Calculated properties

| crystal | symmetry | functional | result | experimental value |
|---|---|---|---|---|
| HoPt2Ge2 | I4/mmm | DFT-PBE | theoretical density 12.35 g cm⁻³; energy above the lowest-energy combination of other phases 92 meV per atom; density of states at the Fermi energy 0.52 per eV per atom | - |
| rhombohedral Sr2MgWO6 | R-3, No. 148 | DFT-r2SCAN | cell volume per atom 12.4 Å³/atom | - |
| monoclinic CrVO(PO4) | C2/c, No. 15 | r²SCAN+rVV10 | largest atom-resolved magnetic moment 2.30 μ_B; magnetisation μ_0M 0.00 T; min(E_non-FM) − E_FM -224 meV per magnetic atom | - |
| orthorhombic CuMn2O4 | Imma, No. 74 | r²SCAN+U | theoretical density 5.25 g cm⁻³; energy above the lowest-energy combination of other phases 29 meV per atom | CuMn2O4 (Fd-3m): density = 5.01 g/cm³ |
| hexagonal Sr(OH)2 | P63mc, No. 186 | DFT-HSE06 | calculated electronic band gap 5.40 eV | - |
| tetragonal CaFe2Ge2 | I4/mmm, No. 139 | DFT-r2SCAN | largest atom-resolved magnetic moment 2.71 μ_B; magnetisation μ_0M 0.00 T; magnitude of the spin polarisation of the Fermi-level density of states 0.0 %; min(E_non-FM) − E_FM 0.0 meV per magnetic atom | - |
| Th3P4-type Hf3N4 | - | DFT-r2SCAN | theoretical density 13.02 g cm⁻³; energy above the lowest-energy combination of other phases 87 meV per atom; crystal binding energy relative to isolated atoms 7.25 eV per atom | density = 13.06 g/cm³ (cubic (c-Hf3N4)) |
| tetragonal Ti3Ta2Al15 | I4/mmm, No. 139 | DFT-PBE | compression modulus 116 GPa | - |